Simulation summary

reduced-density amorphous InGaZnO4 (ρ = 4.75 g cm⁻³), Zn atom (bonded to 4 O; to 3 O without the defect; 2.86 Å from the defect) at interstitial H (charge +1; as a hydroxyl; nearest metals In at 2.7 Å, In at 2.8 Å, Zn at 2.9 Å, In at 3.2 Å and In at 3.6 Å)
functional: DFT (r2SCAN)
remark: not checked against measurements; a learned potential made the glass; includes a lasting rearrangement of the glass; without the cell's charged background, about 0.2 eV higher per unit of positive charge; with the core hole its sign may differ
initial-state Zn 1s core-level binding energy shift relative to the Zn average in the defect-free film: 0.38 eV
ΔE_B(Zn 1s, initial state) with respect to the same site in the defect-free cell: -0.19 eV